Crystal, Symmetry, Method, Re(ε) at 633 nm, ε″(633 nm)
B2 Hf2 In1, #65, r2SCAN meta-GGA, 10, 20
Zn12Al17, I-43m, r2SCAN meta-GGA, -54, 27